Simulation summary

With r2SCAN+rVV10, we obtain for a free-standing (011) film of 12 cation layers cut from antipolar orthorhombic (Pbca) HfO2 (indexed on a 10.0 × 5.2 × 5.0 Å cell, bare) (remark: not checked against measurements) a mean bond length in cation plane 1 from each surface, averaged over both sides of 2.036 Å, a mean bond length in cation plane 2 from each surface, averaged over both sides of 2.127 Å, a mean bond length in cation plane 3 from each surface, averaged over both sides of 2.137 Å, a mean bond length in cation plane 4 from each surface, averaged over both sides of 2.134 Å, a mean bond length in cation plane 5 from each surface, averaged over both sides of 2.133 Å and a mean bond length in cation plane 6 from each surface, averaged over both sides of 2.133 Å.
With harmonic transition-state theory on r2SCAN+rVV10//rev-vdW-DF2, we obtain for the reaction of adsorbed TiF4 with adsorbed H to give adsorbed TiF3 and adsorbed HF on Al-terminated γ-TiAl(110) (remark: the same calculation in rev-vdW-DF2 missed its lab check on barriers; the energy of spin polarization is rev-vdW-DF2's; the slab's lower magnetic state isn't used) a log10 kb (s⁻¹ per site, unit coverages) at 300 °C of 12.0.